{"formula": "trigonal LiPdCd", "sg": "P3m1", "xc": "DFT (r2SCAN)", "worst-axis ρ_0λ [×10⁻¹⁶ Ω m²]": 12.4}
{"formula": "monoclinic Cs4As2O5", "sg": "Cm", "xc": "r2SCAN+rVV10", "oxygen 2p occupation number per atom": 5.1, "occupied O 2p band center relative to the valence band maximum [eV]": -2.43}
{"formula": "rhombohedral Rb4K3AgF8", "sg": "R-3m", "xc": "DFT (r2SCAN)", "effective mass of electrons [m_e]": 0.66}
{"formula": "paramontroseite VO2", "sg": "Pnma", "xc": "r2SCAN+U", "zz component of the V electric-field-gradient tensor in its principal axis system [×10²¹ V/m²]": 7.77, "asymmetry parameter of the electric field gradient at V": 0.36, "V quadrupolar coupling magnitude [MHz]": 9.77, "highest nuclear quadrupole resonance frequency of vanadium [MHz]": 2.07}
{"formula": "orthorhombic Ca7Tl2PbN2", "sg": "Cmmm", "xc": "DFT (r2SCAN)", "Ca–N nearest-neighbor distance [angstrom]": 2.30, "first-neighbor distance r(Tl–Tl) [angstrom]": 3.29, "Ca–Pb nearest-neighbor distance [angstrom]": 3.40}
{"formula": "orthorhombic TaVCr", "sg": "Imma", "xc": "DFT (r2SCAN)", "interband ε_2 at 0.5 eV": 16, "interband ε_2 at 0.75 eV": 20, "interband ε_2 at 1 eV": 35, "interband ε_2 at 1.25 eV": 37, "interband ε_2 at 1.5 eV": 37, "interband ε_2 at 2 eV": 42}
{"formula": "cubic V6FeSi", "sg": "Pm-3", "xc": "DFT (r2SCAN)", "elastic shear modulus [GPa]": 102, "Young's modulus E [GPa]": 261, "Poisson's ratio (μ)": 0.27, "theoretical density [g/cm3]": 6.42, "bulk modulus [GPa]": 192, "elastic anisotropy index Aᵁ": 0.14}
{"formula": "Gd7LuO12", "sg": "I212121", "xc": "DFT (r2SCAN)", "effective mass of electrons [m_e]": 0.64}
{"formula": "tetragonal Sc5ZrZn4", "sg": "P4/mmm", "xc": "DFT (r2SCAN)", "mean ε2 over 800–2500 nm (interband only, no Drude term)": 22}
{"formula": "tetragonal CsGe2Cl5", "sg": "I4/mcm", "xc": "r2SCAN+rVV10", "ΔH_f [eV atom⁻¹]": -1.34}
{"formula": "tetragonal Ti2CoIr2AgAl2", "sg": "P-4m2", "case": "Mössbauer signal from 193Ir nuclei", "xc": "DFT (r2SCAN)", "mean isomer shift δ with respect to metallic iridium [mm/s]": 1.17}
{"formula": "monoclinic BaSr2Zn2", "sg": "C2/m", "xc": "DFT (r2SCAN)", "atomic volume [Å3/atom]": 38.7}
{"formula": "YHfIr", "sg": "Pnma", "xc": "DFT (r2SCAN)", "Hf–Ir nearest-neighbor distance [angstrom]": 2.61, "Y–Ir nearest-neighbor distance [angstrom]": 2.87}
{"formula": "triclinic C4H4B2N20", "sg": "P-1", "xc": "r2SCAN+SOC", "spin splitting ΔE_VB [meV]": 0.00, "valence-band linear Rashba/Dresselhaus spin-splitting coefficient [eV Å]": 0.00, "conduction-electron spin splitting [meV]": 0.00, "k-linear conduction-band spin-splitting coefficient [eV Å]": 0.00}
{"formula": "orthorhombic LaAg2Bi2", "sg": "Cmcm", "xc": "r2SCAN+rVV10", "elastic tensor component C44 [GPa]": 31.9, "elastic tensor component C55 [GPa]": 36.0, "elastic tensor component C66 [GPa]": 31.4}
{"formula": "orthorhombic Mg8PtSn2", "sg": "Immm", "xc": "DFT (r2SCAN)", "atomic volume [Å3/atom]": 21.4}